Computed values

According to HSE06 on r2SCAN+rVV10 geometries, a trilayer with MoS2 outer layers and a WS2 middle layer, arranged AbA CaC AcA starting from the lowest layer (bottom-up stacking notation, uppercase anions, strained into a commensurate 1×1 cell) (remark: not checked against measurements) has an Ev(Γ) vs. top-surface vacuum level of -5.690 eV, a proportion of the valence-band-edge state localised in layer 1 from the bottom of 20 %, a proportion of the valence-band-edge state localised in layer 2 from the bottom of 65 %, a proportion of the valence-band-edge state localised in layer 3 from the bottom of 15 %, an energy of the conduction band bottom at K with the top-side vacuum level set to zero of -4.221 eV and a fraction of the CBM probability density in layer 1 from the bottom of 0.00 %.
According to optB86b-vdW, a parallel bilayer of H-WTe2 on H-MoTe2 in AbA BcB stacking (bottom-up stacking notation, uppercase anions, strained into a commensurate 1×1 cell) (remark: not checked against measurements) has a valence band edge Ev relative to the vacuum above the top surface of -4.855 eV and an E_CBM − E_vac (top side) of -3.913 eV.
According to DFT-LDA, a 5-layer stack of BN in Ab Bc Ab Ba Cb stacking (site order: bottom to top, uppercase = anion) (remark: not checked against measurements) has a valence band edge Ev relative to the vacuum above the top surface of -6.137 eV and an E_CBM − E_vac (top side) of -2.150 eV.
At the optB86b-vdW level, a stack of MoSe2, WSe2 and MoSe2 (bottom to top) in AbA BcB AbA stacking (sites lettered from the bottom, anions in capitals, strained to a common lattice) (remark: not checked against measurements) shows a valence band edge Ev relative to the vacuum above the top surface of -5.131 eV and an E_CBM − E_vac (top side) of -4.077 eV.
At the rev-vdW-DF2 level, an AbC AbC-stacked parallel SnS2-on-ZrS2 heterobilayer (bottom-up stacking notation, uppercase anions, strained into a commensurate 1×1 cell) (remark: not checked against measurements) shows a valence band edge Ev relative to the vacuum above the top surface of -6.662 eV and an E_CBM − E_vac (top side) of -5.613 eV.
According to HSE06 on r2SCAN+rVV10 geometries, a 4-monolayer-thick WSe2 film with AbA BcB CaC BcB stacking order (site order: bottom to top, uppercase = anion) (remark: not checked against measurements) has an Ev(Γ) vs. top-surface vacuum level of -5.245 eV, a proportion of the valence-band-edge state localised in layer 1 from the bottom of 6 %, a proportion of the valence-band-edge state localised in layer 2 from the bottom of 35 %, a proportion of the valence-band-edge state localised in layer 3 from the bottom of 47 %, a proportion of the valence-band-edge state localised in layer 4 from the bottom of 12 % and a conduction band minimum at 0.53 of the way along Γ–K relative to the top vacuum level of -3.558 eV.
According to rev-vdW-DF2 with spin-orbit coupling, an 8-layer stack of WS2 in AbA BcB CaC AbA BcB CaC AbA BcB stacking (sites lettered from the bottom, anions in capitals) (remark: not checked against measurements) has an Ev(Γ) vs. top-surface vacuum level of -5.447 eV, a proportion of the valence-band-edge state localised in layer 1 from the bottom of 0.00 %, a proportion of the valence-band-edge state localised in layer 2 from the bottom of 0.00 %, a proportion of the valence-band-edge state localised in layer 3 from the bottom of 0.00 %, a proportion of the valence-band-edge state localised in layer 4 from the bottom of 2 % and a proportion of the valence-band-edge state localised in layer 5 from the bottom of 9 %.
According to rev-vdW-DF2 with spin-orbit coupling, single-layer GaSe capped with an antiparallel HfSe2 monolayer in the AbbA CbA arrangement (bottom-up stacking notation, uppercase anions, strained into a commensurate 1×1 cell) (remark: not checked against measurements) has an Ev(Γ) vs. top-surface vacuum level of -5.561 eV, a proportion of the valence-band-edge state localised in layer 1 from the bottom of 0.00 %, a proportion of the valence-band-edge state localised in layer 2 from the bottom of 100 %, a CB edge position (M point) vs. top vacuum level of -5.178 eV, a fraction of the CBM probability density in layer 1 from the bottom of 2 % and a fraction of the CBM probability density in layer 2 from the bottom of 98 %.
At the rev-vdW-DF2 level, 1L-BN on polar 1L-CuBiP2Se6 (BN(√7×√7)/polar layer(1×1), interlayer twist 19°, polar layer strained to commensurability, its Cu-free face at the interface, its dipole away from the interface) (remark: not checked against measurements) shows a valence band edge Ev relative to the vacuum above the top surface of -5.849 eV and an E_CBM − E_vac (top side) of -4.701 eV.
According to r2SCAN+rVV10, monolayer GaSe-type AlS on a polar monolayer of CuInP2S6 (√3×√3 on 1×1 cells, rotated by 30°, the polar layer strained to fit, the polar layer's dipole away from GaSe-type AlS, which lies on its side without the Cu) (remark: not checked against measurements) has a valence band maximum relative to the vacuum above (at 0.73 of the way from Γ to M in the supercell's folded zone) of -6.360 eV, a proportion of the valence-band-edge state localised in layer 1 from the bottom of 8 %, a proportion of the valence-band-edge state localised in layer 2 from the bottom of 92 %, an EC(supercell Γ) − E_vac(top) of -4.590 eV, a fraction of the CBM probability density in layer 1 from the bottom of 99 % and a fraction of the CBM probability density in layer 2 from the bottom of 1 %.
At the optB86b-vdW level, a 4-layer MoSe2 slab with stacking order AbA-BcB-AbA-BaB (site order: bottom to top, uppercase = anion) (remark: not checked against measurements) shows a valence band edge Ev relative to the vacuum above the top surface of -5.180 eV and an E_CBM − E_vac (top side) of -4.222 eV.
According to rev-vdW-DF2 with spin-orbit coupling, a stack of α-In2Se3 (fourfold side up), α-In2Se3 (fourfold side down) and α-In2Se3 (fourfold side down) (bottom to top) in AcBbA CbBaC AbBcA stacking (site order: bottom to top, uppercase = anion) (remark: not checked against measurements; rough, as the gap is nearly or fully closed) has a top of the valence band at 0.30 of the distance from Γ to M referred to the vacuum level above of -6.456 eV, a proportion of the valence-band-edge state localised in layer 1 from the bottom of 0.00 %, a proportion of the valence-band-edge state localised in layer 2 from the bottom of 0.00 %, a proportion of the valence-band-edge state localised in layer 3 from the bottom of 100 %, a conduction band minimum at 0.08 of the way along Γ–K relative to the top vacuum level of -6.471 eV and a fraction of the CBM probability density in layer 1 from the bottom of 1 %.
According to DFT-LDA, a 4-layer stack of H-MoTe2 in AbA BcB CaC BcB stacking (site order: bottom to top, uppercase = anion) (remark: not checked against measurements) has a valence band edge Ev relative to the vacuum above the top surface of -4.972 eV and an E_CBM − E_vac (top side) of -4.187 eV.
At the PBEsol with spin-orbit coupling level, ML CuInP2S6 (CuInP2S6 prototype) (biaxially strained by -4%, optimized starting from a polar structure, up-polarized) (remark: not checked against measurements) shows an Ev(Γ) vs. top-surface vacuum level of -5.451 eV and a conduction band edge at Γ with respect to the vacuum level above the slab of -3.651 eV.
At the HSE06 on r2SCAN+rVV10 geometries level, a stack of α-In2Se3-type Ga2Se3 (fourfold side up), α-In2Se3-type Ga2Se3 (fourfold side down) and α-In2Se3-type Ga2Se3 (fourfold side up) (bottom to top) in AcBbA BcCaB CbAaC stacking (site order: bottom to top, uppercase = anion) (remark: not checked against measurements) shows a top of the valence band at 0.32 of the distance from Γ to M referred to the vacuum level above of -5.248 eV, a proportion of the valence-band-edge state localised in layer 1 from the bottom of 0.00 %, a proportion of the valence-band-edge state localised in layer 2 from the bottom of 64 %, a proportion of the valence-band-edge state localised in layer 3 from the bottom of 35 %, a conduction band edge at Γ with respect to the vacuum level above the slab of -3.645 eV and a fraction of the CBM probability density in layer 1 from the bottom of 36 %.
According to rev-vdW-DF2, an antiparallel bilayer of SnS2 in AbC AcB stacking (under a vertical pressure of 2 GPa, sites lettered from the bottom, anions in capitals) (remark: not checked against measurements) has a valence band edge Ev relative to the vacuum above the top surface of -6.793 eV and an E_CBM − E_vac (top side) of -5.525 eV.
According to DFT-LDA, a 4-layer stack of InSe in AbbA BccB CaaC AccA stacking (site order: bottom to top, uppercase = anion) (remark: not checked against measurements) has a valence band edge Ev relative to the vacuum above the top surface of -5.563 eV and an E_CBM − E_vac (top side) of -4.881 eV.
At the r2SCAN+rVV10 level, a parallel bilayer of HfS2 on H-MoTe2 in AbA BcA stacking (bottom-up stacking notation, uppercase anions, strained into a commensurate 1×1 cell) (remark: not checked against measurements; rough, as the gap is nearly or fully closed) shows an energy of the valence band top at K measured from the vacuum level above of -5.246 eV, a proportion of the valence-band-edge state localised in layer 1 from the bottom of 100 %, a proportion of the valence-band-edge state localised in layer 2 from the bottom of 0.00 %, a CB edge position (M point) vs. top vacuum level of -5.192 eV, a fraction of the CBM probability density in layer 1 from the bottom of 2 % and a fraction of the CBM probability density in layer 2 from the bottom of 98 %.
According to optB86b-vdW, the WSSe/WSe2 bilayer (AbA CaC stacking, top layer ordered S-W-Se from the interface outward) (bottom-up stacking notation, uppercase anions, strained into a commensurate 1×1 cell) (remark: not checked against measurements) has a valence band edge Ev relative to the vacuum above the top surface of -4.530 eV and an E_CBM − E_vac (top side) of -3.625 eV.
At the PBEsol with spin-orbit coupling level, a single layer of SnS-type SnSe (biaxial strain of +4%, optimized from a polar starting geometry) (remark: not checked against measurements) shows a valence band maximum relative to the vacuum above (at 0.80 of the way from Γ to X) of -4.715 eV and a conduction band minimum relative to the vacuum above (at 0.80 of the way from Γ to X) of -3.729 eV.
At the r2SCAN+rVV10 level, a bilayer of H-MoSTe (Te-Mo-S from the bottom) on MoSe2 in AbA CbC stacking (sites lettered from the bottom, anions in capitals, strained to a common lattice) (remark: not checked against measurements) shows an Ev(Γ) vs. top-surface vacuum level of -6.131 eV, a proportion of the valence-band-edge state localised in layer 1 from the bottom of 1 %, a proportion of the valence-band-edge state localised in layer 2 from the bottom of 99 %, an energy of the conduction band bottom at K with the top-side vacuum level set to zero of -5.490 eV, a fraction of the CBM probability density in layer 1 from the bottom of 100 % and a fraction of the CBM probability density in layer 2 from the bottom of 0.00 %.
At the HSE06 on r2SCAN+rVV10 geometries level, an antiparallel bilayer of Bi2Se3 on InSe in AbbA CbAcB stacking (bottom-up stacking notation, uppercase anions, strained into a commensurate 1×1 cell) (remark: not checked against measurements) shows an E_VBM − E_vac (top-side vacuum, k at 0.12 of Γ→K) of -6.010 eV, a proportion of the valence-band-edge state localised in layer 1 from the bottom of 53 %, a proportion of the valence-band-edge state localised in layer 2 from the bottom of 47 %, a conduction band edge at Γ with respect to the vacuum level above the slab of -4.748 eV, a fraction of the CBM probability density in layer 1 from the bottom of 7 % and a fraction of the CBM probability density in layer 2 from the bottom of 93 %.
At the HSE06 on r2SCAN+rVV10 geometries level, an SnS-type monolayer of SnS (at +4% biaxial strain, relaxed from a polar start) (remark: not checked against measurements) shows an Ev(Γ) vs. top-surface vacuum level of -5.342 eV and a conduction band minimum relative to the vacuum above (at 0.78 of the way from Γ to X) of -2.938 eV.
At the rev-vdW-DF2 level, a 5-layer stack of MoS2 in AbA BcB AbA BaB CbC stacking (site order: bottom to top, uppercase = anion) (remark: not checked against measurements) shows a valence band edge Ev relative to the vacuum above the top surface of -5.449 eV and an E_CBM − E_vac (top side) of -4.518 eV.
At the PBEsol with spin-orbit coupling level, a single layer of SnS-type SnTe (relaxed from a polar initial structure) (remark: not checked against measurements; it has no polar well) shows an E_VBM − E_vac (top-side vacuum, k at 0.80 of Γ→Y) of -3.949 eV and a conduction band minimum relative to the vacuum above (at 0.80 of the way from Γ to X) of -3.521 eV.
According to r2SCAN+rVV10, a 3-layer stack of GaS in AbbA BaaB AbbA stacking (site order: bottom to top, uppercase = anion) (remark: not checked against measurements) has an E_VBM − E_vac (top-side vacuum, k at 0.10 of Γ→K) of -6.055 eV, a proportion of the valence-band-edge state localised in layer 1 from the bottom of 24 %, a proportion of the valence-band-edge state localised in layer 2 from the bottom of 51 %, a proportion of the valence-band-edge state localised in layer 3 from the bottom of 24 %, a CB edge position (M point) vs. top vacuum level of -3.886 eV and a fraction of the CBM probability density in layer 1 from the bottom of 24 %.
According to HSE06 on r2SCAN+rVV10 geometries, a van der Waals heterostructure of monolayer WSe2 on polar monolayer In2S3 (α-In2Se3 structure) (2×2/√3×√3 interface, twist θ = 30°, polar sheet strained to commensurability, its P toward WSe2, contact on its CN = 4 side) (remark: not checked against measurements) has a valence band maximum relative to the vacuum above (at K in the supercell's folded zone) of -5.488 eV, a proportion of the valence-band-edge state localised in layer 1 from the bottom of 0.00 %, a proportion of the valence-band-edge state localised in layer 2 from the bottom of 100 %, an EC(supercell Γ) − E_vac(top) of -3.736 eV, a fraction of the CBM probability density in layer 1 from the bottom of 95 % and a fraction of the CBM probability density in layer 2 from the bottom of 5 %.
According to rev-vdW-DF2 with spin-orbit coupling, a van der Waals bilayer of MoSSe in AbA BcB registry with the S sides of its two S-Mo-Se layers facing each other (site order: bottom to top, uppercase = anion) (remark: not checked against measurements) has an Ev(Γ) vs. top-surface vacuum level of -4.872 eV, a proportion of the valence-band-edge state localised in layer 1 from the bottom of 47 %, a proportion of the valence-band-edge state localised in layer 2 from the bottom of 53 %, a conduction band minimum at 0.55 of the way along Γ–K relative to the top vacuum level of -3.980 eV, a fraction of the CBM probability density in layer 1 from the bottom of 65 % and a fraction of the CBM probability density in layer 2 from the bottom of 35 %.
According to optB86b-vdW, a bilayer of WSSe (S-W-Se from the bottom) on MoSSe (Se-Mo-S from the bottom) in AbA BcB stacking (sites lettered from the bottom, anions in capitals, strained to a common lattice) (remark: not checked against measurements) has a valence band edge Ev relative to the vacuum above the top surface of -4.784 eV and an E_CBM − E_vac (top side) of -3.854 eV.
According to GGA-PBEsol, a single layer of SnS-type GeSe (+2% strain in the AC direction, ZZ lattice constant fixed, relaxed from a polar geometry) (remark: not checked against measurements) has a valence band edge Ev relative to the vacuum above the top surface of -4.419 eV and an E_CBM − E_vac (top side) of -3.488 eV.
According to HSE06 on r2SCAN+rVV10 geometries, a parallel two-layer stack with GaS (AbbA sites) below and PtS2 (CaB sites) above (bottom-up stacking notation, uppercase anions, strained into a commensurate 1×1 cell) (remark: not checked against measurements) has an E_VBM − E_vac (top-side vacuum, k at 0.23 of Γ→K) of -6.580 eV, a proportion of the valence-band-edge state localised in layer 1 from the bottom of 59 %, a proportion of the valence-band-edge state localised in layer 2 from the bottom of 41 %, an EC − E_vac (vacuum above, CBM at k = Γ + 0.46(M − Γ)) of -4.379 eV, a fraction of the CBM probability density in layer 1 from the bottom of 2 % and a fraction of the CBM probability density in layer 2 from the bottom of 98 %.
At the DFT-LDA level, antiparallel bilayer PtS2 with AbC AcB stacking (+4% equibiaxial strain, bottom-up stacking notation, uppercase anions) (remark: not checked against measurements) shows a valence band edge Ev relative to the vacuum above the top surface of -5.839 eV and an E_CBM − E_vac (top side) of -5.073 eV.